ZnCd₂Te₃ [Cc] by r²SCAN+rVV10 => energy offset between the first and second valence bands 0.00 eV